Computed values

When BaLaCuTe3 (space group Pnma) is calculated with r²SCAN+rVV10, the calculated density is 5.98 g cm⁻³, the ΔE vs. competing phases is -3 meV atom⁻¹ and the energy of cohesion is 4.52 eV atom⁻¹. We ran r²SCAN+U on tetragonal CsK₂CrO₄ (space group I4̄2m, tetragonal) and found that its bulk modulus is 37 GPa.